{"formula": "NbRuIn2Sn3", "sg": "Pmmm", "xc": "DFT (r2SCAN)", "volume [Å³ per atom]": 22.7}